Computed values

We ran r²SCAN+rVV10 on the etch step (*O)3SiF + H2O(g) → (*O)2SiF(OH) + *OH (H2O breaking the Si-O back bond; biaxially strained by +4%) on (101) surface of α-cristobalite SiO2 with a single-silanol density of 4.9 nm⁻² (1.76 nm² surface cell) (remark: the reference surface relaxed to a lower form; charges from the smooth valence density) and found that its Bader charge of the reacting Si atom at the transition state is 3.26 e and its Bader charge of the reacting H atom at the transition state is 0.67 e.